Calculated properties

formula, symmetry, system, method, remark, migration energy ΔEm [eV], "pressure derivative of the migration barrier, dE_m/dP [Å³]"
cubic Y2O3, Ia-3, "Co migration by the interstitial mechanism, path: the lowest for long-range travel, charge +1", HSE06, not checked against measurements, 1.18, 3.1